HSE06 ΔSCF on r²SCAN+rVV10 geometries predicts that a C atom (bonded to H and 2 C; one of 2 alike) of intact adsorbed thiophene on pristine (-111) facet of m-HfO2 (coverage = 0.76/nm2) (remark: its lab check passed, but had no case like this) has a binding energy Eb of the carbon 1s level with respect to the vacuum level of the surface without adsorbates (calibrated to one measured line) of 290.36 eV.